## Ca2CdSeO6 [R3], using the Ca2CdTeO6 cell parameters
B1WC results
calculated E_g (direct): 2.741 eV

## indium antimony telluride [P-3m1]
DFT (r2SCAN) results
c-axis resistivity scaling figure of merit (ρ_0λ): 18.49 10⁻¹⁶ Ω m²

## Cu2HgSnS2TeSe [Cm]
hybrid DFT (HSE06) results
formation energy: -0.3 eV/atom

## ordered AlAs0.4Sb0.6 [I-4m2], (001) plane strained biaxially by +2%
DFT (r2SCAN) results
cell length a: 4.316 Å
c: 29.30 Å
mass per unit volume: 3.955 g/cm³
mean NN distance: 2.585 Å
minimum first-shell distance around As: 2.533 Å
maximum first-shell bond length around arsenic: 2.534 Å

## Sc6InN7 [R-3]
DFT (r2SCAN) results
hole effective mass (harmonic mean over directions): 0.457 m_e

## K2Na2HfTe4 [C222]
MS0 results
average volume per atom: 42 Å3/atom

## ordered Hg0.6Zn0.4Te [I-4m2], ε_[001] = -1.2%, uniaxial
hybrid DFT (HSE06) results
average volume per atom: 33 Å3/atom

## ZrAuCuAl [F-43m], using the ZrNiCuAl cell parameters
SOGGA11 results
remark: without LO-TO splitting
highest-frequency Γ mode without LO–TO splitting: 260 1/cm

## ordered NbSe0.75S0.25 [P-6m2], P = 15 GPa
DFT (r2SCAN) results
remark: without LO-TO splitting
highest-frequency Γ mode without LO–TO splitting: 407 1/cm

## BeCd2S2Se [Imm2]
DFT (r2SCAN) results
average volume per atom: 22 Å3/atom

## Sc2Ru3Sn [Cmmm]
rev-vdW-DF2 results
formation energy: -0.5 eV/atom

## MgZn2CdTe4 [Pm]
hybrid DFT (HSE06) results
average volume per atom: 32 Å3/atom